Calculated properties

Within rMS-RPBEl, the (110) surface of Mg5Zr4 (I4/mmm) (13.9 Å film) is found to have a work function of 3.51 eV.